r2SCAN meta-GGA gives CuGe [#194] a magnetic moment of 0.00 μB/atom.

r²SCAN+rVV10 gives CuAu-I-type Ga2SbAs a formation energy of -0.29 eV/atom.